rev-vdW-DF2//r2SCAN+rVV10 predicts that the reaction O-H* + O-HfCl3* → (O)2HfCl2* + HCl (later ligand exchange; following O-H* + HfCl4 → O-HfCl3* + HCl; the grafted Hf is bonded to one O and one OH of the surface) on Si(100)-(2×1), with one OH and one H on each dimer, and every OH on the same side of the row (1.18 nm² cell) (remark: r2SCAN+rVV10 missed its lab check on barriers) has an activation barrier of 0.58 eV, a reverse barrier (from the adsorbed products) of 0.31 eV and an overall barrier (largest rise from any state to a later one, desorption included) of 0.69 eV.
r2SCAN+rVV10 predicts that the reaction O-H* + Si2H6 → O-SiH2(SiH3)* + H2 (first ligand exchange) on (101) surface of α-cristobalite SiO2 with 4.9 Q³ silanols per nm² (simulation box cross-sectional area: 1.63 nm2) (remark: this method missed its lab check on barriers) has an activation barrier (from the adsorbed state) of 1.66 eV, a transition-state energy (relative to the separated reactants) of 1.30 eV, a reverse barrier (from the adsorbed products) of 2.29 eV and an overall barrier (largest rise from any state to a later one, desorption included) of 1.66 eV.